Simulation summary

compound & system & method & remark & ¹⁷O quadrupole coupling constant (C_Q) [MHz] & quadrupolar asymmetry parameter η_Q \\
\hline
amorphous multicomponent oxide with In, Ga and Zn cations in a mole ratio of 10:1:1 & O atom (neighbours In at 2.05 Å (which has 4 O), In at 2.11 Å (5 O), In at 2.23 Å (5 O); 2.37 Å from the defect) at an O vacancy holding one H (charge -1; as H on metal; the missing O was bonded to 4 In; nearest metals In at 1.7 Å, In at 1.9 Å, In at 2.6 Å, In at 2.6 Å and In at 4.0 Å) & HSE06 on r²SCAN geometries & such values missed their lab check; a learned potential made the glass; it may ionize in a larger cell; metals trap two of the electrons, and in HSE06 such forms are almost never as stable as charge +1 & 6.20 & 0.65 \\